With DFT (r2SCAN), we obtain for La₆Ge₂Si in Immm, no. 71 a reflectance at a wavelength of 450 nm of 52 %, a reflectance at a wavelength of 550 nm of 54 %, a reflectance at a wavelength of 633 nm of 58 % and a reflectance at a wavelength of 650 nm of 58 %. With DFT (r2SCAN), we obtain for LaMg₃Ni in P2₁/m, no. 11 a reflectance at a wavelength of 450 nm of 62 %, a reflectance at a wavelength of 550 nm of 63 %, a reflectance at a wavelength of 633 nm of 65 % and a reflectance at a wavelength of 650 nm of 65 %. With DFT (r2SCAN), we obtain for BaPt₅Ga₃ in Cmcm, no. 63 a reflectance at a wavelength of 450 nm of 52 %, a reflectance at a wavelength of 550 nm of 55 %, a reflectance at a wavelength of 633 nm of 55 % and a reflectance at a wavelength of 650 nm of 55 %. With DFT (r2SCAN), we obtain for Y₅IrZn₄ in P4/mmm, no. 123 a reflectance at a wavelength of 450 nm of 46 %, a reflectance at a wavelength of 550 nm of 46 %, a reflectance at a wavelength of 633 nm of 50 % and a reflectance at a wavelength of 650 nm of 52 %. Calculations on ZnSbN in Cm, no. 8 with r²SCAN+rVV10 yield a reflectance at a wavelength of 450 nm of 31 %, a reflectance at a wavelength of 550 nm of 34 %, a reflectance at a wavelength of 633 nm of 40 % and a reflectance at a wavelength of 650 nm of 41 %. Calculations on Y₂AlSb in Amm2, no. 38 with r²SCAN+rVV10 yield a reflectance at a wavelength of 450 nm of 42 %, a reflectance at a wavelength of 550 nm of 37 %, a reflectance at a wavelength of 633 nm of 38 % and a reflectance at a wavelength of 650 nm of 38 %. Calculations on SrPdScSe₃ in Cmcm, no. 63 with DFT (r2SCAN) yield a reflectance at a wavelength of 450 nm of 28 %, a reflectance at a wavelength of 550 nm of 35 %, a reflectance at a wavelength of 633 nm of 29 % and a reflectance at a wavelength of 650 nm of 28 %. Calculations on Ca₂Cu₂Sn in C2/c, no. 15 with DFT (r2SCAN) yield a reflectance at a wavelength of 450 nm of 53 %, a reflectance at a wavelength of 550 nm of 60 %, a reflectance at a wavelength of 633 nm of 60 % and a reflectance at a wavelength of 650 nm of 60 %. Calculations on ThRuGa₂ in P2₁/m, no. 11 with DFT (r2SCAN) yield a reflectance at a wavelength of 450 nm of 52 %, a reflectance at a wavelength of 550 nm of 53 %, a reflectance at a wavelength of 633 nm of 53 % and a reflectance at a wavelength of 650 nm of 53 %. With DFT (r2SCAN), we obtain for YRuGa₃ in Pm3̄m, no. 221 a reflectance at a wavelength of 450 nm of 50 %, a reflectance at a wavelength of 550 nm of 55 %, a reflectance at a wavelength of 633 nm of 55 % and a reflectance at a wavelength of 650 nm of 56 %. Calculations on Ca₄Ag₂Ga in R3̄m, no. 166 with DFT (r2SCAN) yield a reflectance at a wavelength of 450 nm of 45 %, a reflectance at a wavelength of 550 nm of 66 %, a reflectance at a wavelength of 633 nm of 75 % and a reflectance at a wavelength of 650 nm of 75 %. Calculations on Rh2PtIn in I4/mmm with DFT (r2SCAN) yield a reflectance at a wavelength of 450 nm of 60 %, a reflectance at a wavelength of 550 nm of 65 %, a reflectance at a wavelength of 633 nm of 66 % and a reflectance at a wavelength of 650 nm of 65 %. With DFT (r2SCAN), we obtain for ScFeRh₂ in Fm3̄m, no. 225 a reflectance at a wavelength of 450 nm of 53 %, a reflectance at a wavelength of 550 nm of 53 %, a reflectance at a wavelength of 633 nm of 56 % and a reflectance at a wavelength of 650 nm of 57 %. With r²SCAN+rVV10, we obtain for ZnTe₅ in Cmmm, no. 65 a reflectance at a wavelength of 450 nm of 69 %, a reflectance at a wavelength of 550 nm of 76 %, a reflectance at a wavelength of 633 nm of 79 % and a reflectance at a wavelength of 650 nm of 80 %. With DFT (r2SCAN), we obtain for Sc₄PtAgAu₂ in R3̄m, no. 166 a reflectance at a wavelength of 450 nm of 27 %, a reflectance at a wavelength of 550 nm of 39 %, a reflectance at a wavelength of 633 nm of 53 % and a reflectance at a wavelength of 650 nm of 55 %. With DFT (r2SCAN), we obtain for YSc₅Zn₄ in P4/mmm, no. 123 a reflectance at a wavelength of 450 nm of 47 %, a reflectance at a wavelength of 550 nm of 47 %, a reflectance at a wavelength of 633 nm of 50 % and a reflectance at a wavelength of 650 nm of 50 %. With DFT (r2SCAN), we obtain for MgInGa₂ in Pmmn, no. 59 a reflectance at a wavelength of 450 nm of 88 %, a reflectance at a wavelength of 550 nm of 87 %, a reflectance at a wavelength of 633 nm of 85 % and a reflectance at a wavelength of 650 nm of 85 %. Calculations on SrPd₄As₂ in Cmmm, no. 65 with DFT (r2SCAN) yield a reflectance at a wavelength of 450 nm of 46 %, a reflectance at a wavelength of 550 nm of 45 %, a reflectance at a wavelength of 633 nm of 50 % and a reflectance at a wavelength of 650 nm of 51 %. Calculations on Y₃AlSe₂ in Immm, no. 71 with r²SCAN+rVV10 yield a reflectance at a wavelength of 450 nm of 37 %, a reflectance at a wavelength of 550 nm of 41 %, a reflectance at a wavelength of 633 nm of 43 % and a reflectance at a wavelength of 650 nm of 44 %. Calculations on Sr₂Au₁₅In₂ in R3̄m, no. 166 with DFT (r2SCAN) yield a reflectance at a wavelength of 450 nm of 52 %, a reflectance at a wavelength of 550 nm of 62 %, a reflectance at a wavelength of 633 nm of 70 % and a reflectance at a wavelength of 650 nm of 71 %. Calculations on Ba₂Ca₂BiSbN in I4mm, no. 107 with r²SCAN+rVV10 yield a reflectance at a wavelength of 450 nm of 28 %, a reflectance at a wavelength of 550 nm of 25 %, a reflectance at a wavelength of 633 nm of 18 % and a reflectance at a wavelength of 650 nm of 17 %. With DFT (r2SCAN), we obtain for D023 ZrAl3 in I4/mmm a reflectance at a wavelength of 450 nm of 54 %, a reflectance at a wavelength of 550 nm of 59 %, a reflectance at a wavelength of 633 nm of 59 % and a reflectance at a wavelength of 650 nm of 59 %. With DFT (r2SCAN), we obtain for Sc₃NiPd₂ in P4/mmm, no. 123 a reflectance at a wavelength of 450 nm of 28 %, a reflectance at a wavelength of 550 nm of 39 %, a reflectance at a wavelength of 633 nm of 50 % and a reflectance at a wavelength of 650 nm of 51 %. With DFT (r2SCAN), we obtain for YCu2Sn2 in C2/m a reflectance at a wavelength of 450 nm of 52 %, a reflectance at a wavelength of 550 nm of 56 %, a reflectance at a wavelength of 633 nm of 56 % and a reflectance at a wavelength of 650 nm of 55 %.